Simulation summary

* monoclinic HfO2 in P21/c, Si on Hf's site next to a vacancy of Hf, charge -3, C1 symmetry, local vibrational mode: the 3rd highest of 3, mainly a stretch of O-Si: HSE06 at r2SCAN's lattice (remark: its lab check passed, but had no case like this; may lie within the host's longitudinal optical band) harmonic frequency 874 1/cm